## alpha-Al2O3, carbon dopant on an aluminum site, charge +2, spin 1/2, about C1 symmetry, nucleus: Al with 6 O at 1.83 to 1.97 Å, 1.86 Å from the atom with the most spin
PBEsol on HSE06 geometries results
²⁷Al nuclear quadrupole coupling constant (NQCC): -2.47 MHz
N↑ − N↓ in the atom's Voronoi cell: -0.004 electrons